Calculated properties

magnesium cadmium zinc sulfide (MgCdZn3S5) (space group R3m, No. 160), uniaxial strain ∥ [1-100]: +1% | HSE06 | theoretical bandgap energy: 2.86 eV
ordered Mg0.75Hg0.25S (space group P-43m, No. 215), uniaxial strain ∥ [001]: -1.5% | HSE06 | theoretical bandgap energy: 2.85 eV
BaSr5SSe3Te2 (space group Cm, No. 8), uniaxial strain ∥ [100]: -1.6% | DD-RSH-CAM | theoretical bandgap energy: 3.25 eV
Ru-Ni-Cu compound RuNiCu (space group P3m1, No. 156) | PBEsol+DMFT | theoretical bandgap energy: 0.00 eV
lithium silver tantalum oxide (LiAgTa2O6) (space group R3, No. 146) | HISS | theoretical bandgap energy: 4.64 eV
In4Ga2P3As3 (space group Pmm2, No. 25) | optB88-vdW (remark: doubtful: the gap is so narrow that the bands may be crossed or inverted) | theoretical bandgap energy: 0.05 eV
francium indium telluride (FrInTe2) (space group P63/mmc, No. 194) | SCAN | theoretical bandgap energy: 0.72 eV
SrZnGeS4 (space group I-4, No. 82) | HSE06 | theoretical bandgap energy: 3.38 eV [observed: SrZnGeS4 (orthorhombic, Fdd2): band gap 3.63 eV]
magnesium yttrium aluminum silicide (MgYAlSi2) (space group P3m1, No. 156) | HSE06 | theoretical bandgap energy: 0.00 eV
potassium cadmium tin sulfide (K2CdSnS4) (space group I-42m, No. 121) | LMBJ | theoretical bandgap energy: 3.36 eV [observed: K2CdSnS4 (monoclinic): band gap 2.2 eV]
Ga4Al2P3As3 (space group P-4m2, No. 115) | PBEsol+D3(BJ) | theoretical bandgap energy: 1.19 eV
MgCd4S2Se3 (space group Imm2, No. 44), (001) in-plane biaxial strain of -1.5% | GGA-PBEsol | theoretical bandgap energy: 0.91 eV